First-principles data

crystal  symmetry  method  result
TlCu₂MnTe₄  I4̄2m, #121  r2SCAN+rVV10  nearest-neighbour Cu–Te distance 2.56 Å; nearest-neighbour Mn–Te distance 2.67 Å; nearest-neighbour Tl–Te distance 2.88 Å
Ba₂Co(AsO₄)₂  P1̄, #2  r2SCAN+U  nearest-neighbour As–O distance 1.68 Å; nearest-neighbour Co–O distance 2.06 Å; nearest-neighbour Ba–O distance 2.63 Å
KRaVS₄  P2₁/m, #11  r2SCAN+rVV10  nearest-neighbour V–S distance 2.13 Å; nearest-neighbour Ra–S distance 3.21 Å; nearest-neighbour K–S distance 3.26 Å
InGa2CrS6  C2/c  DFT-r2SCAN  nearest-neighbour Ga–S distance 2.25 Å; nearest-neighbour Cr–S distance 2.42 Å; nearest-neighbour In–S distance 2.58 Å
Ca₃Co₂Ge₄  C2/m, #12  DFT-r2SCAN  nearest-neighbour Co–Ge distance 2.33 Å; nearest-neighbour Ca–Co distance 3.01 Å; nearest-neighbour Ca–Ge distance 3.03 Å
CeRuGeSi  P2₁/m, #11  DFT-r2SCAN  nearest-neighbour Ru–Si distance 2.35 Å; nearest-neighbour Ru–Ge distance 2.46 Å; nearest-neighbour Ce–Si distance 3.00 Å
NaPb₂InI₆  R3, #146  r2SCAN+rVV10  nearest-neighbour Na–I distance 3.17 Å; nearest-neighbour Pb–I distance 3.18 Å; nearest-neighbour In–I distance 3.36 Å
Ca₂InBiN  P4/mmm, #123  DFT-r2SCAN  nearest-neighbour In–N distance 2.34 Å; nearest-neighbour Ca–N distance 2.47 Å; nearest-neighbour Ca–Bi distance 3.40 Å
YAgSe₂  P3m1, #156  r2SCAN+rVV10  nearest-neighbour Ag–Se distance 2.57 Å; nearest-neighbour Y–Se distance 2.82 Å
Cs₂BeGeTe₄  Fddd, #70  r2SCAN+rVV10  nearest-neighbour Be–Te distance 2.49 Å; nearest-neighbour Ge–Te distance 2.57 Å; nearest-neighbour Cs–Te distance 3.92 Å
YInBi₂  P4/mmm, #123  r2SCAN+rVV10  nearest-neighbour In–Bi distance 3.32 Å; nearest-neighbour Y–Bi distance 3.32 Å
Li₂Mg₃Ir₂Al  P4̄m2, #115  DFT-r2SCAN  nearest-neighbour Ir–Al distance 2.63 Å; nearest-neighbour Mg–Ir distance 2.63 Å; nearest-neighbour Li–Mg distance 2.67 Å
Na₆TlBr₈  Fm3̄m, #225  r2SCAN+rVV10  nearest-neighbour Na–Br distance 2.95 Å; nearest-neighbour Tl–Br distance 2.98 Å
C12H8Cu3N14O6  P-1  r2SCAN+rVV10  nearest-neighbour Cu–N distance 1.98 Å
LiCa2FeN2  P42/mnm  DFT-r2SCAN  nearest-neighbour Fe–N distance 1.82 Å; nearest-neighbour Li–N distance 1.94 Å; nearest-neighbour Ca–N distance 2.51 Å
Y₅Rh₂  C2/c, #15  DFT-r2SCAN  nearest-neighbour Y–Rh distance 2.74 Å
Ba₈PtGa₂  C2/m, #12  r2SCAN+rVV10  nearest-neighbour Ba–Pt distance 3.11 Å; nearest-neighbour Ba–Ga distance 3.37 Å
Ba2ZnIn4Al3  P-4m2  DFT-r2SCAN  nearest-neighbour In–Al distance 2.76 Å; nearest-neighbour Zn–In distance 2.80 Å; nearest-neighbour Ba–In distance 3.63 Å
Y₂O₃  R3̄c, #167  DFT-r2SCAN  nearest-neighbour Y–O distance 2.24 Å
C₁₃H₄F₅N  P1̄, #2  r2SCAN+rVV10  nearest-neighbour C–H distance 1.08 Å; nearest-neighbour C–F distance 1.33 Å; nearest-neighbour C–N distance 1.33 Å; C–C nearest-neighbor distance 1.36 Å
LiMgInMo3O12  P-1  DFT-r2SCAN  nearest-neighbour Mo–O distance 1.73 Å; nearest-neighbour Li–O distance 1.93 Å; nearest-neighbour Mg–O distance 2.04 Å; nearest-neighbour In–O distance 2.10 Å
Sr₂MgPd₄Bi₃  P4̄m2, #115  r2SCAN+rVV10  nearest-neighbour Pd–Bi distance 2.69 Å; nearest-neighbour Mg–Pd distance 2.72 Å; nearest-neighbour Sr–Bi distance 3.51 Å
La₆Zn₇  R3̄m, #166  DFT-r2SCAN  Zn–Zn nearest-neighbor distance 2.70 Å; nearest-neighbour La–Zn distance 3.14 Å; La–La nearest-neighbor distance 3.17 Å
CsSb(SO4)F2  Pna21  DFT-r2SCAN  nearest-neighbour S–O distance 1.45 Å; nearest-neighbour Sb–F distance 1.93 Å; nearest-neighbour Cs–F distance 3.03 Å
SrAgGaGe₂  I4̄m2, #119  DFT-r2SCAN  Ge–Ge nearest-neighbor distance 2.49 Å; nearest-neighbour Ag–Ge distance 2.66 Å; nearest-neighbour Ga–Ge distance 2.66 Å; nearest-neighbour Sr–Ge distance 3.42 Å
LaGa₂Al  Amm2, #38  DFT-r2SCAN  Al–Al nearest-neighbor distance 2.71 Å; nearest-neighbour Ga–Al distance 2.72 Å; Ga–Ga nearest-neighbor distance 2.75 Å; nearest-neighbour La–Ga distance 3.17 Å
Ti₂Fe₃Sn  P6₃/mmc, #194  DFT-r2SCAN  Fe–Fe nearest-neighbor distance 2.35 Å; nearest-neighbour Fe–Sn distance 2.59 Å; nearest-neighbour Ti–Fe distance 2.91 Å
Hf₃TaAl₂C₂  P3m1, #156  DFT-r2SCAN  nearest-neighbour Ta–C distance 2.21 Å; nearest-neighbour Hf–C distance 2.24 Å; nearest-neighbour Ta–Al distance 2.88 Å; nearest-neighbour Hf–Al distance 2.98 Å
AgCu₅Br₁₂  P1̄, #2  r2SCAN+U+rVV10  nearest-neighbour Cu–Br distance 2.42 Å; nearest-neighbour Ag–Br distance 2.58 Å
Sr2CaPt7Si2  R-3m  DFT-r2SCAN  nearest-neighbour Pt–Si distance 2.38 Å; Pt–Pt nearest-neighbor distance 2.78 Å; nearest-neighbour Ca–Si distance 3.24 Å; nearest-neighbour Sr–Pt distance 3.29 Å
RbZnSbBr₆  P312, #149  r2SCAN+rVV10  nearest-neighbour Zn–Br distance 2.62 Å; nearest-neighbour Sb–Br distance 2.81 Å; nearest-neighbour Rb–Br distance 3.36 Å
Ni₃(PO₄)₂  Cmce, #64  r2SCAN+U  nearest-neighbour P–O distance 1.54 Å; nearest-neighbour Ni–O distance 2.00 Å